Crystal	Space group	Functional	Result
NaAg2IrCl6 (sodium silver iridium chloride)	R-3	r2SCAN shifted to the HSE06 gap	refractive index for 589 nm light polarised normal to the c axis 2.03; refractive index nc at 589 nm 1.93
Pb2YbSbO6	C2/m	r2SCAN shifted to the HSE06 gap	refractive index along the b axis at 589 nm 2.13; index of refraction at 589 nm for light polarized 20° from the c-axis 2.14; index of refraction at 589 nm along a principal axis tilted 15° from a 2.16
K3WCl2F6	P-3m1	r2SCAN+U shifted to the HSE06 gap	refractive index for 589 nm light polarised normal to the c axis 1.60; refractive index nc at 589 nm 1.59
La2CrTaN5 (lanthanum chromium tantalum nitride)	P21	r2SCAN shifted to the HSE06 gap	refractive index along the b axis at 589 nm 2.95; index of refraction at 589 nm for light polarized 4° from the c-axis 3.17; refractive index nearly perpendicular to (100) at a wavelength of 589 nm 3.67
Cs2K2ZnBi2	R-3m	r2SCAN+rVV10 shifted to the HSE06 gap	refractive index for 589 nm light polarised normal to the c axis 2.85; refractive index nc at 589 nm 4.19
Y4O4Te3	Amm2	r2SCAN shifted to the HSE06 gap	refractive index na at 589 nm 3.26; refractive index along the b axis at 589 nm 2.73; refractive index nc at 589 nm 2.59
Ac(SeO4)Cl	C2/m	r2SCAN shifted to the HSE06 gap	refractive index along the b axis at 589 nm 1.70; refractive index nc at 589 nm 1.76; index of refraction for 589 nm light polarized perpendicular to the bc-plane 1.79
BaSrCa2Cl8 (barium strontium calcium chloride)	P2/m	r2SCAN+rVV10 shifted to the HSE06 gap	index of refraction at 589 nm for light polarized 28° from the c-axis 1.66; index of refraction at 589 nm along a principal axis tilted 29° from a 1.67; refractive index along the b axis at 589 nm 1.69
Li2PuI6	P-31m	r2SCAN+rVV10 shifted to the HSE06 gap	refractive index for 589 nm light polarised normal to the c axis 2.07; refractive index nc at 589 nm 2.10
NaTlCl4 (sodium thallium chloride)	I41/a	r2SCAN+rVV10 shifted to the HSE06 gap	refractive index for 589 nm light polarised normal to the c axis 1.99; refractive index nc at 589 nm 1.90
C7H6CuN5	P21	r2SCAN+rVV10 shifted to the HSE06 gap	index of refraction at 589 nm for light polarized 31° from the c-axis 1.82; refractive index along the b axis at 589 nm 1.91; index of refraction at 589 nm along a principal axis tilted 55° from a 1.95
Ba2In2O5	Pmm2	r2SCAN shifted to the HSE06 gap	refractive index na at 589 nm 2.10; refractive index along the b axis at 589 nm 2.15; refractive index nc at 589 nm 2.03
Co(C2H8N2)(C2O4)	P-1	r2SCAN+rVV10 shifted to the HSE06 gap	index of refraction at 589 nm along a principal axis tilted 49° from a 1.57; index of refraction at 589 nm for light polarized 42° from the c-axis 1.60; refractive index at 589 nm for light polarized at 3° to b 1.81
V2Te2O9	P21/c	r2SCAN shifted to the HSE06 gap	index of refraction at 589 nm for light polarized 29° from the c-axis 2.25; refractive index along the b axis at 589 nm 2.37; index of refraction at 589 nm along a principal axis tilted 33° from a 2.42
CoFeF4 (cobalt iron fluoride)	P21/c	r2SCAN+U shifted to the HSE06 gap	refractive index along the b axis at 589 nm 1.55; index of refraction at 589 nm along a principal axis tilted 32° from a 1.56; index of refraction at 589 nm for light polarized 53° from the c-axis 1.56
MgTi3V5O16	P1	r2SCAN+U shifted to the HSE06 gap	index of refraction at 589 nm for light polarized 54° from the c-axis 1.67; index of refraction at 589 nm for light polarized 44° from the c-axis 2.29; refractive index at 589 nm for light polarized at 24° to b 2.82
C24H36N2NiO8	P1	r2SCAN+rVV10 shifted to the HSE06 gap	refractive index at 589 nm for light polarized at 3° to b 1.61; index of refraction at 589 nm along a principal axis tilted 36° from a 1.65; index of refraction at 589 nm for light polarized 34° from the c-axis 1.68
Co3NbO8 (cobalt niobium oxide)	Cc	r2SCAN+U shifted to the HSE06 gap	index of refraction at 589 nm for light polarized 21° from the c-axis 2.87; index of refraction at 589 nm along a principal axis tilted 21° from a 3.08; refractive index along the b axis at 589 nm 3.30
K3LiRhO4 (potassium lithium rhodium oxide)	C2/c	r2SCAN shifted to the HSE06 gap	refractive index along the b axis at 589 nm 1.96; index of refraction at 589 nm for light polarized 10° from the c-axis 2.00; refractive index nearly perpendicular to (100) at a wavelength of 589 nm 2.29
Mg2VWO6 (magnesium vanadium tungsten oxide)	P21/c	r2SCAN+U shifted to the HSE06 gap	refractive index along the b axis at 589 nm 2.06; index of refraction at 589 nm along a principal axis tilted 24° from a 2.05; index of refraction at 589 nm for light polarized 58° from the c-axis 2.40
GeSi	P-3m1	r2SCAN shifted to the HSE06 gap	refractive index for 589 nm light polarised normal to the c axis 3.93; refractive index nc at 589 nm 4.22
YScCS	P63mc	r2SCAN shifted to the HSE06 gap	refractive index for 589 nm light polarised normal to the c axis 3.36; refractive index nc at 589 nm 3.68
Y3NS3	P21/c	r2SCAN shifted to the HSE06 gap	refractive index along the b axis at 589 nm 2.48; index of refraction at 589 nm along a principal axis tilted 46° from a 2.51; index of refraction at 589 nm for light polarized 30° from the c-axis 2.53
K2EuF6 (potassium europium fluoride)	Immm	r2SCAN shifted to the HSE06 gap	refractive index na at 589 nm 0.74; refractive index along the b axis at 589 nm 1.83; refractive index nc at 589 nm 2.57